{"formula": "Mo(C6H6)2(ads) on O-precovered Mo(110) with an O areal density of 11.4 × 10^14 cm⁻²", "case": "in-plane cell area 1.75 nm²", "xc": "rev-vdW-DF2", "remark": "this method missed its lab check on clean surfaces; includes a transfer of charge that depends on the cell, and is probably overstated; the layer has a lower arrangement that the search missed; it binds differently on the clean surface", "shift in adsorption energy vs. the clean surface (positive if weaker) [eV]": 0.19}
{"formula": "H2O adsorbed on ethylbenzene-precovered Ru(0001) (1.3 PhEt/nm²)", "case": "1.59 nm² cell, PhEt: ethylbenzene", "xc": "r2SCAN+rVV10//rev-vdW-DF2", "remark": "the same calculation in rev-vdW-DF2 missed its lab check on clean surfaces; the clean surface's cell may differ in width", "shift in adsorption energy vs. the clean surface (positive if weaker) [eV]": 0.08}